First-principles data

1. In2PSb (space group R3m), Cd substituting for In (next to 1 P and 3 Sb), 25% Cd: GGA-PBE density of states within about 0.4 eV of the Fermi level 0.234 states/eV per atom
2. NbW2Mo (space group P2/m), Hf substitutional on Nb (Hf_Nb), with 25% hafnium and +1% equibiaxial strain parallel to (001) in the ordered crystal's frame: GGA-PBE density of states within about 0.4 eV of the Fermi level 0.486 states/eV per atom
3. W3GeSi5 (space group Fmm2): GGA-PBE density of states within about 0.4 eV of the Fermi level 0.164 states/eV per atom
4. IrPdGe (space group P4/nmm), In substitutional on Pd (In_Pd), substituted fraction x = 1/8: GGA-PBE density of states within about 0.4 eV of the Fermi level 0.509 states/eV per atom
5. Co3Pt2Ni3 (space group P-4m2), ε_biaxial = +0.8%, strain plane (001): GGA-PBEsol density of states within about 0.4 eV of the Fermi level 1.217 states/eV per atom, spin polarisation near the Fermi level -51.88 %, largest spin moment on one atom 1.767 μB
6. InGaScSb3 (space group I4mm), Cd substitutional on In (Cd_In), substituted fraction x = 1/5: r2SCAN meta-GGA density of states within about 0.4 eV of the Fermi level 0.425 states/eV per atom
7. ThIrCd (space group P-62m): optB88-vdW density of states within about 0.4 eV of the Fermi level 0.721 states/eV per atom
8. skutterudite LaRu4P12, Ni substitutional on Ru (Ni_Ru), substituted fraction x = 1/8: DFT-LDA density of states within about 0.4 eV of the Fermi level 0.151 states/eV per atom
9. Ti2SSe2Te (space group P-3m1), P substitutional on Se (P_Se) (site 1 of 2), x_P = 25%: r2SCAN meta-GGA (remark: doubtful) density of states within about 0.4 eV of the Fermi level 0.529 states/eV per atom
10. rock-salt LaTe (space group Fm-3m), Y substitutional on La (Y_La), substituted fraction x = 1/16: GGA-PBE density of states within about 0.4 eV of the Fermi level 0.735 states/eV per atom
11. InAl3C3 (space group P-6m2), N substitutional on C (N_C) (4-fold site), x_N = 8.33%: GGA-PBEsol density of states within about 0.4 eV of the Fermi level 0.226 states/eV per atom
12. B2 AlRh (space group Pm-3m), Pt substituting for Rh, 12.5% Pt: r2SCAN meta-GGA (remark: doubtful) density of states within about 0.4 eV of the Fermi level 0.363 states/eV per atom
13. HfZrMoW3 (space group R3m): optB88-vdW density of states within about 0.4 eV of the Fermi level 0.517 states/eV per atom
14. Ga3BP3Sb (space group P3m1), neutral vacancy on the B sublattice (V_B), periodic cell with 32 atoms: DFT-LDA density of states within about 0.4 eV of the Fermi level 0.164 states/eV per atom
15. Sc2BC2 (space group I4/mmm), Ti substitutional on Sc (Ti_Sc), substituted fraction x = 1/10: r2SCAN+rVV10 density of states within about 0.4 eV of the Fermi level 0.328 states/eV per atom
16. Ti3VSi2C2 (space group P3m1), neutral vacancy on the C sublattice (v_C) (next to 6 Ti), periodic cell with 32 atoms: r2SCAN meta-GGA density of states within about 0.4 eV of the Fermi level 0.528 states/eV per atom